First-principles data

When cubic MgLa2S4 (space group Fd-3m) (3 GPa) is calculated with HSE06@PBE, the computed minimum vertical band gap is 2.567 eV.
We ran LAK on K2BaGeO4 (space group I-4) and found that its computed minimum vertical band gap is 3.326 eV.
When rhombohedral Ga2Al3As4Sb (space group R3m) is calculated with r2SCAN meta-GGA, the computed minimum vertical band gap is 0.320 eV.
When NaOH (space group P4/nmm) is calculated with HSE06 hybrid DFT, the computed minimum vertical band gap is 4.547 eV.
In the lab, unstrained ZnS (zinc blende, F-43m) shows a band gap of 3.7 eV. When 10H-ZnS (space group P63mc) (biaxially strained by +0.5% in the (0001) plane) is calculated with HSE06@PBE, the computed minimum vertical band gap is 3.360 eV.
When trigonal GaAl2PAs2 (space group P3m1) (uniaxial strain ∥ [0001]: +1%, transverse dimensions constant) is calculated with GLLB-SC, the computed minimum vertical band gap is 2.284 eV.
We ran GW (G0W0 from PBE) on tetragonal AlNbO4 (space group P-4m2) (8 GPa) and found that its computed minimum vertical band gap is 3.575 eV.
In experiments on unstrained SnO (P4/nmm), the smallest direct gap is 2.5 eV. We ran HSE06@PBE on SnO (space group Pmn21) (+2.4% biaxial strain in the (010) plane, other dimensions held) and found that its computed minimum vertical band gap is 2.997 eV.
We ran RPBE on trigonal Hg3Zn2CdS3Se3 (space group P31m) and found that its computed minimum vertical band gap is 0.303 eV.
We ran HSE06@PBE on cubic K2Se (space group Fm-3m) (keeping the Rb2Se lattice) and found that its computed minimum vertical band gap is 2.659 eV.
We ran DFT-LDA on a two-dimensional structure of PtSSe and found that its computed minimum vertical band gap is 1.669 eV.
We ran HSE06@PBE on orthorhombic ordered Sn0.25Si0.75O2 (space group Cmmm) and found that its computed minimum vertical band gap is 5.360 eV.
When orthorhombic ZrS2 (space group Pbcn) is calculated with HSE06@PBE, the computed minimum vertical band gap is 1.670 eV.
When monoclinic SnSi5C6 (space group Cm) is calculated with DFT (PBE), the computed minimum vertical band gap is 2.317 eV.
When GeSi7 (space group R3m) (+2% biaxial strain in the (0001) plane) is calculated with GFN1-xTB (tight binding), the computed minimum vertical band gap is 0.952 eV.
When tetragonal Hf2CO2 (space group I-4m2) (3 GPa) is calculated with GW (G0W0 from PBE), the computed minimum vertical band gap is 1.287 eV.
We ran PBE0@PBE on tetragonal InGaPAs (space group P-4m2) (biaxially strained by +0.75% in the (001) plane) and found that its computed minimum vertical band gap is 1.798 eV.
When orthorhombic SnSSe (space group Imma) is calculated with HSE06@PBE, the computed minimum vertical band gap is 1.043 eV.
We ran LDA+SOC on cubic PbTiO3 (3 GPa) and found that its computed minimum vertical band gap is 1.581 eV.
We ran GFN1-xTB (tight binding) on monoclinic HfZr3S2Se6 (space group Pm) (uniaxial strain ∥ [010]: +3%, transverse dimensions constant) (remark: doubtful: it relaxed to a cell whose proportions differ from the given one's by over 8%) and found that its computed minimum vertical band gap is 0.121 eV.
When GeSiO4 (space group Cmmm) (+3% biaxial strain in the (001) plane) is calculated with PBE0@PBE, the computed minimum vertical band gap is 5.436 eV.
We ran HSE06@PBE on tetragonal YGa2AlN4 (space group P-42m) and found that its computed minimum vertical band gap is 3.403 eV.
We ran rSCAN on SiGe (space group Ama2) and found that its computed minimum vertical band gap is 0.677 eV.
When rhombohedral Zn2ScAl3O8 (space group R-3m) is calculated with HSE06 hybrid DFT, the computed minimum vertical band gap is 5.454 eV.